| Formula | Symmetry | System | Functional | Remark | Magnetic moment per atom [Bohr magnetons per atom] | experiment |
|---|---|---|---|---|---|---|
| B1 HoAs | - | +3% (110) biaxial strain, out-of-plane dimension fixed | PBEsol | not the ground state; doubtful: the cells may be in different spin or electronic states, so their differences needn't come from the stated change | 1.92 | - |
| tetrataenite (FeNi) | - | - | r²SCAN | - | 1.75 | Fe0.5Ni0.5 (alloy, Fm-3m): saturation moment per atom = 1.56 μB (single crystal, 300 K, disordered, volume magnetization) |
| PbVO4 | Cmmm | - | PBEsol | not the ground state | 0.13 | - |
| NiAs-type CrTe | - | +5.4% [1-100]/[0001] shear strain | r²SCAN | - | 2.00 | unstrained CrTe (P63/mmc): saturation moment per atom = 1.25 μB (0 K) |